| formula | space group | case | theory | remark | mean density of states in a window of roughly ±0.4 eV centred on EF [states/eV per atom] |
|---|---|---|---|---|---|
| Al8Fe4Zr | I4/mmm | ISPIN = 1 | LDA | doubtful: the average over energy may be far from the value at the Fermi level itself, and can even change the other way | 0.958 |